Si(100)-(2×1), with one H on each dimer atom, In atom (in Cl3In; bonded to 3 Cl, and to Si of the surface) of reacted InCl3 (inserted into a surface Si-Si bond), coverage 0.85 per nm²
functional: HSE06 ΔSCF on r²SCAN+rVV10 geometries
remark: its lab check passed, but had no case like this; its calibration, in a metal, may not carry over; other products may be lower
core-level In 3d5/2 binding energy (from the vacuum level of the adsorbate-free surface, calibrated to one measured line): 449.65 eV

bare NiSi(010), in the setting Pnma, whose b is the shortest axis, In atom (in CH3In; bonded to C, and to 2 Ni and 2 Si of the surface) of reacted InMe3 (split into CH3In (on Ni and Si) and 2 × CH3 (on Si)), coverage 0.89 per nm²
functional: PBEsol ΔSCF on r²SCAN+rVV10 geometries
remark: its lab check passed, but had no case like this; the thin slab distorts; the surface is metastable, as it has a lower form; its calibration, in a metal, may not carry over; other products may be lower
core-level In 3d5/2 binding energy (from the Fermi level, calibrated to one measured line): 443.88 eV